Q: What does rev-vdW-DF2 give for atomic hydrogen adsorbed on molybdenum (110) with CO preadsorbed at 12.5 per nm² (1.12 nm² cell)?
A: The work function change on adsorption is 0.27 eV and the highest harmonic wavenumber of the adsorbate is 1287 cm-1.

Task: estimate the rev-vdW-DF2 result for Ru(Me-amd)2(CO)2 adsorbed on Ru(0001) precovered with 5.0 H per nm² (1.59 nm² cell, Me-amd: N,N'-dimethylacetamidinate) (remark: the search may have missed a lower arrangement of the layer).
Answer: work function change on adsorption -1.19 eV

Task: estimate the rev-vdW-DF2 result for CH₄ adsorbed on the Al-terminated (110) face of Al₃Ti after preadsorption of 8.6 CH₃ species per nm² (1.4 nm² cell) (remark: the surface itself rearranges; the layer rearranges into a lower form than its reference; an adsorbed state may be short-lived; the layer has a lower arrangement that the search missed; the layer is metastable).
Answer: work function change on adsorption -0.03 eV and highest harmonic wavenumber of the adsorbate 3059 cm-1